Relaxed structures from a DFT study of a free-standing (101) film of 5 cation layers cut from tetragonal (P42/nmc) ZrO2; indexed on a 3.6 × 3.6 × 5.2 Å cell, with 6 H2O taken up on each face per 45 Å² cell

They can include metastable forms, forms that only their symmetry keeps from distorting, and reference structures, such as a clean host or a free molecule. Many lattices were held, and may come from another functional. Learned potentials proposed many of the starting structures, and made any amorphous part.

A film (24 H, 52 O and 20 Zr atoms), relaxed in r2SCAN+rVV10:
96
Lattice="7.1895 0 0 3.5947 6.3247 0 0 0 34.8" pbc="T T F"
H 4.042 0.238 7.002
H 10.23 6.117 7.375
O 3.943 5.989 7.707
O 8.213 6.2 7.681
H 3.925 5.066 8.039
H 4.944 0.668 8.244
H 7.627 4.586 8.473
H 1.456 1.143 8.631
H 6.084 2.322 8.974
H 2.83 3.095 9.04
H 4.357 3.024 9.14
H 7.956 3.145 9.055
O 3.616 3.69 9.147
O 7.279 3.885 9.055
O 5.388 1.708 9.261
O 1.702 1.831 9.266
H 3.589 0.04 9.463
H 3.596 6.321 9.487
O 3.56 0.049 10.429
O 3.611 6.323 10.464
O 5.423 3.621 11.114
O 8.991 3.616 11.14
Zr 1.798 1.407 11.358
Zr 5.408 1.409 11.396
Zr 3.616 4.449 11.512
Zr 7.202 4.49 11.514
O 3.603 2.128 12.04
O 7.198 2.112 12.059
O 5.411 5.89 12.335
O 8.955 5.885 12.328
O 3.599 4.371 13.534
O 7.19 4.365 13.539
O 1.806 1.659 13.882
O 5.396 1.664 13.861
Zr 5.398 5.699 14.404
Zr 8.988 5.694 14.403
Zr 3.6 2.488 14.458
Zr 7.197 2.485 14.454
O 3.603 0.197 15.014
O 7.19 0.196 15.01
O 5.392 3.824 15.326
O 8.992 3.826 15.325
O 3.597 2.345 16.509
O 7.194 2.345 16.506
O 5.396 5.964 16.812
O 8.991 5.961 16.817
Zr 3.599 0.472 17.421
Zr 7.194 0.473 17.418
Zr 5.396 3.662 17.38
Zr 8.992 3.664 17.382
O 3.6 4.499 17.985
O 7.192 4.497 17.987
O 1.8 1.79 18.293
O 5.396 1.79 18.293
O 3.595 0.311 19.475
O 7.194 0.31 19.475
O 5.393 3.938 19.793
O 8.994 3.939 19.784
Zr 1.802 1.647 20.343
Zr 5.399 1.651 20.346
Zr 3.596 4.766 20.397
Zr 7.195 4.762 20.397
O 3.597 2.472 20.939
O 7.198 2.476 20.92
O 5.395 6.089 21.266
O 8.987 6.095 21.261
O 3.564 4.574 22.472
O 7.209 4.57 22.465
O 5.399 2.022 22.741
O 1.804 2.007 22.761
Zr 5.41 6.01 23.288
Zr 8.997 5.969 23.286
Zr 3.608 2.725 23.405
Zr 7.188 2.727 23.441
O 3.623 0.513 23.686
O 7.191 0.519 23.66
O 5.407 4.136 24.336
O 8.951 4.085 24.371
H 5.393 4.137 25.312
H 8.981 4.094 25.337
O 7.093 2.302 25.533
O 3.59 2.426 25.54
O 5.48 0.249 25.745
O 1.816 0.445 25.653
H 6.157 0.989 25.746
H 2.558 1.11 25.66
H 1.031 1.041 25.76
H 4.285 1.812 25.827
H 6.848 2.991 26.169
H 9.423 5.872 26.328
H 3.144 3.465 26.557
H 5.72 5.394 26.759
O 2.817 4.258 27.12
O 5.739 4.471 27.091
H 4.838 4.341 27.424
H 2.241 3.895 27.798

A film (24 H, 52 O and 20 Zr atoms), relaxed in r2SCAN+rVV10:
96
Lattice="7.1895 0 0 3.5947 6.3247 0 0 0 34.9" pbc="T T F"
H 6.745 0.248 6.977
H 7.74 6.126 7.344
O 6.839 5.995 7.678
O 9.763 6.209 7.655
H 6.859 5.073 8.012
H 5.841 0.676 8.217
H 3.156 4.594 8.442
H 2.136 1.15 8.607
H 4.701 2.332 8.947
H 7.955 3.102 9.016
H 2.828 3.152 9.025
O 3.505 3.892 9.024
H 6.428 3.033 9.115
O 7.17 3.698 9.123
O 5.396 1.717 9.234
O 1.892 1.839 9.243
H 7.195 0.046 9.438
H 3.594 0.004 9.461
O 3.581 0.006 10.437
O 0.035 0.055 10.403
O 5.362 3.629 11.087
O 8.984 3.624 11.114
Zr 1.797 1.415 11.334
Zr 5.376 1.417 11.368
Zr 3.582 4.497 11.488
Zr 7.169 4.457 11.486
O 3.587 2.12 12.034
O 7.181 2.135 12.013
O 5.375 5.897 12.31
O 9.018 5.894 12.303
O 3.595 4.372 13.514
O 7.186 4.378 13.509
O 5.389 1.671 13.839
O 1.79 1.668 13.857
Zr 3.588 2.493 14.431
Zr 7.185 2.496 14.435
Zr 5.388 5.706 14.377
Zr 8.987 5.702 14.377
O 3.595 0.204 14.986
O 7.183 0.204 14.99
O 5.392 3.833 15.302
O 8.983 3.835 15.302
O 3.591 2.354 16.484
O 7.188 2.353 16.484
O 5.39 5.972 16.791
O 8.985 5.97 16.794
Zr 3.592 0.48 17.395
Zr 7.187 0.481 17.398
Zr 5.391 3.673 17.357
Zr 8.986 3.674 17.359
O 3.595 4.506 17.964
O 7.187 4.507 17.96
O 1.793 1.8 18.269
O 5.391 1.8 18.27
O 3.589 0.319 19.451
O 7.185 0.319 19.454
O 5.394 3.949 19.77
O 8.985 3.951 19.764
Zr 1.804 1.657 20.318
Zr 5.399 1.661 20.321
Zr 3.592 4.77 20.382
Zr 7.19 4.776 20.377
O 3.599 2.487 20.893
O 7.199 2.482 20.915
O 5.385 6.1 21.242
O 8.979 6.107 21.243
O 7.179 4.592 22.446
O 3.548 4.573 22.456
O 1.822 2.013 22.736
O 5.393 2.035 22.724
Zr 5.431 6.024 23.265
Zr 9.006 5.988 23.268
Zr 3.614 2.738 23.412
Zr 7.202 2.73 23.396
O 7.203 0.525 23.617
O 3.631 0.531 23.685
O 5.399 4.149 24.325
O 8.931 4.097 24.343
H 5.343 4.136 25.286
H 8.861 4.077 25.302
O 7.109 2.297 25.474
O 3.587 2.488 25.543
O 1.843 0.419 25.637
H 2.552 1.115 25.639
O 5.496 0.279 25.704
H 6.155 1.043 25.695
H 1.042 0.987 25.754
H 4.274 1.873 25.843
H 6.978 3.03 26.101
H 9.501 5.898 26.246
H 3.105 3.599 26.588
H 6.411 5.445 26.7
O 2.662 4.348 27.106
O 6.751 4.618 27.087
H 7.686 4.771 27.277
H 3.159 4.437 27.923

A film (24 H, 52 O and 20 Zr atoms), relaxed in r2SCAN+rVV10:
96
Lattice="7.1895 0 0 3.5947 6.3247 0 0 0 34.7" pbc="T T F"
H 5.761 5.618 6.986
H 8.648 5.731 7.224
O 6.504 5.773 7.576
O 9.487 5.967 7.64
H 6.649 4.919 8.051
H 5.659 0.457 8.168
H 3.04 4.615 8.486
H 2.09 1.119 8.613
H 4.706 2.32 8.933
H 2.859 3.148 9.034
H 7.962 3.098 8.988
O 3.49 3.924 9.029
H 6.436 2.965 9.105
O 7.156 3.662 9.109
O 5.389 1.697 9.225
O 1.906 1.832 9.241
H 7.222 0.091 9.426
H 3.641 0.029 9.452
O 0.041 0.07 10.387
O 7.179 6.316 10.414
O 5.355 3.623 11.07
O 8.979 3.617 11.107
Zr 1.791 1.414 11.331
Zr 5.373 1.414 11.346
Zr 7.16 4.442 11.471
Zr 3.576 4.498 11.46
O 3.587 2.109 12.02
O 7.174 2.139 12.002
O 5.381 5.889 12.288
O 9.026 5.89 12.281
O 3.596 4.367 13.49
O 7.187 4.375 13.492
O 1.785 1.662 13.828
O 5.387 1.662 13.827
Zr 3.585 2.489 14.406
Zr 7.182 2.49 14.414
Zr 5.386 5.698 14.359
Zr 8.986 5.698 14.356
O 3.591 0.198 14.963
O 7.183 0.197 14.97
O 5.392 3.826 15.281
O 8.983 3.827 15.278
O 3.59 2.347 16.461
O 7.187 2.347 16.463
O 5.388 5.964 16.767
O 8.982 5.962 16.769
Zr 5.388 3.663 17.337
Zr 8.983 3.665 17.335
Zr 3.59 0.475 17.371
Zr 7.185 0.472 17.373
O 3.591 4.5 17.939
O 7.185 4.498 17.94
O 1.792 1.791 18.244
O 5.389 1.79 18.247
O 3.587 0.312 19.427
O 7.185 0.31 19.429
O 5.388 3.939 19.745
O 8.985 3.939 19.737
Zr 1.797 1.647 20.293
Zr 5.393 1.648 20.301
Zr 7.188 4.765 20.349
Zr 3.588 4.764 20.352
O 3.592 2.475 20.88
O 7.193 2.474 20.881
O 5.386 6.087 21.216
O 8.977 6.095 21.218
O 3.548 4.57 22.428
O 7.192 4.573 22.42
O 1.806 1.998 22.706
O 5.391 2.026 22.688
Zr 5.413 6.018 23.236
Zr 8.997 5.964 23.248
Zr 3.605 2.722 23.363
Zr 7.187 2.722 23.375
O 3.624 0.513 23.639
O 7.189 0.52 23.601
O 5.394 4.143 24.293
O 8.938 4.067 24.32
H 8.945 4.045 25.281
H 5.34 4.106 25.255
O 7.074 2.303 25.466
O 3.59 2.439 25.483
O 1.822 0.472 25.598
H 2.542 1.17 25.602
O 5.489 0.213 25.679
H 1.017 1.038 25.719
H 6.121 0.989 25.673
H 4.273 1.816 25.775
H 6.89 3.016 26.094
H 9.534 5.846 26.222
H 3.318 3.679 26.54
H 5.926 5.54 26.654
O 3.084 4.493 27.068
O 6.074 4.686 27.129
H 3.922 4.73 27.486
H 6.821 4.843 27.714
